Simulation summary

Ni2Ga3 (P-3m1, no. 164) (face: (0 0 1)) was studied in r²SCAN, where its area-averaged γ of the equilibrium crystal shape (ECS) equals 1.41 J m⁻², its flatness of the equilibrium crystal shape equals 1, its elongation of the Wulff shape equals 1.12, its energy of formation of a 5 nm nanocrystal equals -0.268 eV/atom and its A({0001})/A_total from the Wulff construction equals 7 %.
HgThTe4 (P4/nbm) (face: (0 0 1)) was studied in r2SCAN+rVV10, where its area-averaged γ of the equilibrium crystal shape (ECS) equals 0.21 J m⁻², its largest {hkl} Wulff area fraction equals 47 %, its flatness of the equilibrium crystal shape equals 1.67, its elongation of the Wulff shape equals 1, its Wulff shape sphericity Ψ equals 0.84 and its energy of formation of a 5 nm nanocrystal equals -0.573 eV/atom.
Within r²SCAN, YbHCl (P4/nmm, no. 129) (face: (0 0 1)) is found to have an area-averaged γ of the equilibrium crystal shape (ECS) of 0.31 J m⁻², a largest {hkl} Wulff area fraction of 65 %, an elongation of the Wulff shape of 1 and an A({001})/A_total from the Wulff construction of 65 %.
MgAlCH (P3m1, no. 156) (face: (0 0 1)) was studied in r²SCAN, where its area-averaged γ of the equilibrium crystal shape (ECS) equals 1.32 J m⁻², its flatness of the equilibrium crystal shape equals 1.42, its elongation of the Wulff shape equals 1, its Wulff shape sphericity Ψ equals 0.91 and its energy of formation of a 5 nm nanocrystal equals -0.016 eV/atom.
Within r²SCAN, Ti2CH (P3m1, no. 156) (face: (0 0 1)) is found to have an area-averaged γ of the equilibrium crystal shape (ECS) of 1.81 J m⁻², a largest {hkl} Wulff area fraction of 68 %, a flatness of the equilibrium crystal shape of 1.37, an elongation of the Wulff shape of 1, a Wulff shape sphericity Ψ of 0.84 and an energy of formation of a 5 nm nanocrystal of -0.629 eV/atom.
BaScSn (I4/mmm) (face: (0 0 1)) was studied in r2SCAN+rVV10, where its area-averaged γ of the equilibrium crystal shape (ECS) equals 0.61 J m⁻², its largest {hkl} Wulff area fraction equals 51 %, its flatness of the equilibrium crystal shape equals 2.45, its elongation of the Wulff shape equals 1, its Wulff shape sphericity Ψ equals 0.80 and its energy of formation of a 5 nm nanocrystal equals -0.499 eV/atom.
BaTiN2 (P4/nmm, no. 129) was studied in r²SCAN, where its area-averaged γ of the equilibrium crystal shape (ECS) equals 0.75 J m⁻², its largest {hkl} Wulff area fraction equals 57 %, its flatness of the equilibrium crystal shape equals 2.54, its elongation of the Wulff shape equals 1, its Wulff shape sphericity Ψ equals 0.77 and its energy of formation of a 5 nm nanocrystal equals -1.410 eV/atom.
LiIrS2 (P-3m1) (face: (0 0 1)) was studied in r2SCAN+rVV10, where its area-averaged γ of the equilibrium crystal shape (ECS) equals 1.01 J m⁻², its largest {hkl} Wulff area fraction equals 37 %, its flatness of the equilibrium crystal shape equals 1.68, its elongation of the Wulff shape equals 1, its Wulff shape sphericity Ψ equals 0.88 and its energy of formation of a 5 nm nanocrystal equals -0.748 eV/atom.